## initially bare GaN(10-10), after adsorbing 4.1 HF per nm², 0.99 nm² cell
r²SCAN+rVV10 results
remark: from a provisional projection
⟨ICOHP⟩ of intact Ga–N back bonds, before modification, surface Ga sites taking up 1 added F: -6.69 eV
ICOHP_avg,after of retained Ga–N back bonds for surface Ga coordinated by 1 added F: -5.61 eV

## AlN(10-10), with one F on each top Al and one H on each top N, after replacing 6.5 N per nm² by 3 F each, 0.93 nm² surface cell
r²SCAN+rVV10 results
remark: a rebuilt layer, which a real surface needn't reach; from a provisional projection
⟨ICOHP⟩ of intact Al–N back bonds, before modification, surface Al sites taking up 1 added F: -5.62 eV
ICOHP_avg,after of retained Al–N back bonds for surface Al coordinated by 1 added F: -5.93 eV

## otherwise clean (10$\bar{1}$0) surface of β-Si$_{3}$N$_{4}$ at an adsorbed HF coverage of 1.5 nm⁻², 1.32 nm² surface cell
r²SCAN+rVV10 results
remark: a rebuilt layer, which a real surface needn't reach; from a provisional projection
⟨ICOHP⟩ of intact Si–N back bonds, before modification, surface Si sites taking up 1 added F: -9.75 eV
ICOHP_avg,after of retained Si–N back bonds for surface Si coordinated by 1 added F: -8.33 eV

## cubic-phase TaN (100) surface, bare before adsorption, with 5.2 × 10¹⁴ Cl atoms/cm² adsorbed, 0.77 nm² surface cell
r²SCAN+rVV10 results
remark: from a provisional projection; r2SCAN+rVV10's magnetism here may be an artefact; the starting surface has a lower form
⟨ICOHP⟩ of intact Ta–N back bonds, before modification, surface Ta sites taking up 1 added Cl: -4.08 eV
ICOHP_avg,after of retained Ta–N back bonds for surface Ta coordinated by 1 added Cl: -3.87 eV

## initially bare TiN(100), after replacing 2.8 N per nm² by O, 0.71 nm² cell
r²SCAN+rVV10 results
remark: from a provisional projection
⟨ICOHP⟩ of intact Ti–N back bonds, before modification, surface Ti sites taking up 1 added O: -3.38 eV
ICOHP_avg,after of retained Ti–N back bonds for surface Ti coordinated by 1 added O: -3.52 eV